formula	space group	case	method	remark	result	experiment
calcite-type CdCO3	-	-0.75% biaxial strain in the (10-10) plane	GGA-PBE	doubtful	harmonic mean of the directional hole effective masses 1.754 mₑ	-
monoclinic TiSiO4	C2	-	r2SCAN+rVV10	doubtful	harmonic mean of the directional hole effective masses 3.359 mₑ	-
orthorhombic GeSi2O6	C222	+3% biaxial strain in the (001) plane	r²SCAN	doubtful	harmonic mean of the directional hole effective masses 2.886 mₑ	-
tetragonal Zr3Si5C8	P-4	+1.5% biaxial strain in the (100) plane, other dimensions held	LDA	-	harmonic mean of the directional hole effective masses 0.726 mₑ; strain energy E_s 6.309 meV/atom; mean in-plane normal stress in the tension-positive convention 5.807 GPa	-
tetragonal BaSrTi2O6	P4/mmm	-	r2SCAN+rVV10	doubtful	harmonic mean of the directional hole effective masses 1.135 mₑ	-
Mg3SeTe2	P3m1	-	LDA	-	harmonic mean of the directional hole effective masses 0.432 mₑ; G_Hill 13.11 GPa; E_VRH 35.62 GPa; stiffness matrix element C11 63.43 GPa; stiffness matrix element C12 32.67 GPa	-
rhombohedral Sc2Al3In3O12	R3	-	LAK	-	harmonic mean of the directional hole effective masses 3.640 mₑ	-
15R-SiC	R3m	-	GGA-PBEsol	-	harmonic mean of the directional hole effective masses 0.616 mₑ	SiC (6H, P63mc): hole mass = 1 m_e (p-type, Hall measurements)
rhombohedral HfZrO4	R-3m	-	TPSS	-	harmonic mean of the directional hole effective masses 0.707 mₑ	-
monoclinic In2GaYN4	Pm	at 3 GPa	GLLB-SC	doubtful	harmonic mean of the directional hole effective masses 0.449 mₑ	-
monoclinic Ge2SnN4	Pm	-	GGA-PBEsol	doubtful	harmonic mean of the directional hole effective masses 1.877 mₑ	-
orthorhombic Ba2ZrTiO6	Pmm2	-1% biaxial strain in the (001) plane	GGA-PBE	doubtful	harmonic mean of the directional hole effective masses 1.238 mₑ	-
ScAlO3	R3	-	GGA-PBEsol	-	harmonic mean of the directional hole effective masses 1.232 mₑ	-
tetragonal MgLu2O4	I4/mmm	-	GGA-PBEsol	doubtful	harmonic mean of the directional hole effective masses 1.281 mₑ	-
cubic KCdF3	Pm-3m	at 12 GPa	LDA	doubtful	harmonic mean of the directional hole effective masses 0.845 mₑ	-
Sb2S3	-	2D slab, +2% uniaxial strain in its plane, at right angles to a shortest lattice vector, other dimensions held	GGA-PBEsol	doubtful: the k-points may have missed a band edge, or a crossing of bands	harmonic mean of the directional hole effective masses 2.056 mₑ	-
monoclinic SnSi7C8	Pm	+3% shear strain between [010] and [100]	LDA	-	harmonic mean of the directional hole effective masses 0.687 mₑ	-
monoclinic Y2SiGeO7	Cm	-2% uniaxial strain along [010]	GLLB-SC	doubtful	harmonic mean of the directional hole effective masses 3.155 mₑ	-
monoclinic GeSi2N4	P21/m	+3% biaxial strain in the (001) plane, other dimensions held	GGA-PBEsol	-	harmonic mean of the directional hole effective masses 1.084 mₑ; mean in-plane normal stress in the tension-positive convention 13.99 GPa	-
cubic Cu4ICl3	P-43m	-3% biaxial strain in the (111) plane, other dimensions held	optB88-vdW	-	harmonic mean of the directional hole effective masses 0.691 mₑ; strain energy E_s 15.08 meV/atom; mean in-plane normal stress in the tension-positive convention -3.409 GPa	-
Sn6MgZnO8	-	2D slab, +2% biaxial strain in its plane	GGA-PBEsol	doubtful	harmonic mean of the directional hole effective masses 6.138 mₑ	-
rhombohedral KNbO3	R3m	-1% biaxial strain in the (0001) plane	SCAN	doubtful: the result may have an error that comes from the set-up or the analysis	harmonic mean of the directional hole effective masses 1.487 mₑ	-
trigonal Cd2Mg6S5Se3	P3m1	+3% biaxial strain in the (0001) plane, other dimensions held	mBJ	-	harmonic mean of the directional hole effective masses 0.631 mₑ	-
high tridymite (SiO2)	-	-	mBJ	doubtful	harmonic mean of the directional hole effective masses 1.944 mₑ	-
orthorhombic Ta2O5	Pmm2	-0.5% uniaxial strain along [001]	vdW-DF-C09	-	harmonic mean of the directional hole effective masses 1.745 mₑ	-
orthorhombic KBiHf2O6	Amm2	-	GGA-PBEsol	-	harmonic mean of the directional hole effective masses 1.760 mₑ	-
trigonal InGaAlP3	P3m1	-	GGA-PBE	-	harmonic mean of the directional hole effective masses 0.231 mₑ; G_Hill 41.53 GPa; E_VRH 104.4 GPa; stiffness matrix element C11 132.3 GPa; stiffness matrix element C12 42.97 GPa	-
cubic Ba2ZrPbO6	Fm-3m	-0.75% biaxial strain in the (111) plane	r2SCAN+rVV10	doubtful	harmonic mean of the directional hole effective masses 1.278 mₑ	-
tetragonal LaLuAl2O6	I-42m	+2% biaxial strain in the (001) plane, other dimensions held	PBE+D4	-	harmonic mean of the directional hole effective masses 1.151 mₑ	-
orthorhombic HfSnO4	Pmn21	at 20 GPa	r²SCAN	-	harmonic mean of the directional hole effective masses 2.146 mₑ	-
monoclinic Ba4InNbO8	C2/m	at 3 GPa	GLLB-SC	-	harmonic mean of the directional hole effective masses 1.780 mₑ	-
rhombohedral BaTiO3	R3m	+3% uniaxial strain along [0001]	revPBE	doubtful	harmonic mean of the directional hole effective masses 1.241 mₑ	-